DFT results

* tetragonal SrGd2Al2O7 (I4/mmm), neutral Al monovacancy, simulation box of 48 atoms: r2SCAN (remark: doubtful: the cells may be in different spin or electronic states, so their differences needn't come from the stated change) net spin magnetic moment per cell 58.56 Bohr magnetons
* tetragonal SrAg2GeSi (I4mm), (100) facet, 4.4 Å thick: r2SCAN D(E) averaged from about 0.2 eV below to about 0.2 eV above EF 0.579 states/eV per atom
* BaTeS3 (Pnma), Cs substituting for Ba, 1 in 8: HSE06 calculated widest gap in the density of states around EF 2.702 eV, calculated HOMO-LUMO gap 0.000 eV
* tetragonal Mg5LaAg4 (P4/mmm), neutral Ag monovacancy (site 1 of 2), pure-element reservoirs, 40-atom supercell: r²SCAN+D3(BJ)-ATM defect formation energy 0.87 eV
* Sn4S5Te3 (P3m1): revTPSS D(E) averaged from about 0.4 eV below to about 0.4 eV above EF 0.282 states/eV per atom
* rhombohedral InGa3AsSb3 (R3m): LDA (remark: doubtful: it includes the strain energy of another functional's geometry) formation enthalpy -0.12 eV/atom
* hexagonal Ta2BP (P63/mmc), neutral P self-interstitial, pure-element reservoirs, 32-atom supercell: SevenNet-0 (machine-learned potential) defect formation energy 0.92 eV
* monoclinic Ba2Zn4SiGe3O14 (Pm): MACE-MPA-0 (machine-learned potential) atomic volume 15.5 A^3/atom
* monoclinic TlHCl2 (P21/m): HSE06 calculated direct gap Eg,dir 4.406 eV
* triclinic LaPdAl11 (P-1): PBEsol D(E) averaged from about 0.4 eV below to about 0.4 eV above EF 0.435 states/eV per atom
* PtNi3 (R-3m), (10-10) surface, 6.8 Å film: r²SCAN+rVV10 (remark: doubtful: it includes the strain energy of another functional's geometry) γ_surf 2.41 J/m²
* tetragonal gadolinium ditelluride (GdTe2) (P4/nmm), (100) facet, 11.0 Å thick: HSE06 net spin moment 2.27 μ_B/atom
* η-AuSn4 (Ccce), (010) surface, 5.9 Å film: r²SCAN+D3(BJ)+SOC WF 3.82 eV
* tetragonal CaIr2Zn4 (I4/mmm): r2SCAN D(E) averaged from about 0.4 eV below to about 0.4 eV above EF 0.511 states/eV per atom
* In6P2As3Sb (P1), Si substituting for P (site 1 of 2), 1 in 4: LDA substitution energy E_sub 1.27 eV
* PdAl4Si (I41/amd), (110) surface, 6.3 Å film: LDA calculated bandgap 0.00 eV
* monoclinic Sc2Nb2Fe2SiGe3 (Cm): r2SCAN formation enthalpy -0.50 eV/atom
* monoclinic V4Cr3 (Cm), (010) facet, 5.8 Å thick: SevenNet-l3i5 (machine-learned potential) γ_surf 3.03 J/m²
* hexagonal Zn3SeTe2 (P63mc), (10-10) facet, 7.2 Å thick: r2SCAN E_vac − E_CBM 3.50 eV
* orthorhombic ScNbCo2Sb2 (Pmn21), (110) facet, 11.3 Å thick: rVV10 IP 4.16 eV
* ScBiSb2Se6, neutral Se monovacancy (site 6 of 6) in a sheet, simulation box of 20 atoms: r²SCAN+rVV10 (remark: doubtful) IP 5.10 eV
* tetragonal VPd (P4/nmm): BEEF-vdW (remark: doubtful) Fermi velocity averaged over the Fermi surface 2.504 10⁵ m/s
* orthorhombic Ca2VN3 (Cmc21), neutral N self-interstitial, pure-element reservoirs, 36-atom supercell: r²SCAN+rVV10 (remark: doubtful: it includes the strain energy of another functional's geometry) defect formation energy 1.58 eV
* trigonal BaCu2Se2 (P-3m1), (11-20) facet, 6.3 Å thick: PBEsol+D3 (remark: doubtful: it includes the strain energy of another functional's geometry) γ_surf 0.49 J/m²